First-principles data

(0001) surface of AlN, three quarters of its topmost aluminum atoms capped by OH and the remainder by H2O, following adsorption of 6.0 HCl per square nanometer, periodic surface cell, 1.00 nm² in area; r2SCAN+rVV10 (remark: a rebuilt layer, which a real surface needn't reach; from a provisional projection; the polar slab has an unscreened field; the starting surface has a lower form); average ICOHP of the H-N bonds for added H coordinated to 1 N: -9.24 eV; ICOBI bond index of the H–N bonds, averaged over added H with N coordination number 1: 0.84
GaN(10-10) with OH singly capping each uppermost Ga and H singly capping each uppermost N, at an adsorbed HF loading of 8.1 per nm², periodic surface cell, 0.99 nm² in area; r2SCAN+rVV10 (remark: a rebuilt layer, which a real surface needn't reach; from a provisional projection); average ICOHP of the H-N bonds for added H coordinated to 1 N: -8.69 eV; ICOBI bond index of the H–N bonds, averaged over added H with N coordination number 1: 0.81
α-cristobalite SiO2(101) in reconstructed form, with surface NH2, after adsorption of 1.2 HF per nm², periodic surface cell, 1.63 nm² in area; r2SCAN+rVV10 (remark: from a provisional projection; the surface is metastable, as it has a lower form); average ICOHP of the H-N bonds for added H coordinated to 1 N: -8.78 eV; ICOBI bond index of the H–N bonds, averaged over added H with N coordination number 1: 0.91